Computed values

## tetragonal Sr₂CaPt₄Ge₃ (space group P4̄m2)
r2SCAN meta-GGA results
mean Bader effective charge QB of Sr: 1.43 e
mean Bader effective charge QB of Ca: 1.30 e
mean Bader effective charge QB of Pt: -1.12 e
mean Bader effective charge QB of Ge: 0.11 e